DFT results

C1 Si5 [P3m1] was studied in DFT-PBE, where its C33 equals 258.3 GPa and its C44 equals 61.81 GPa.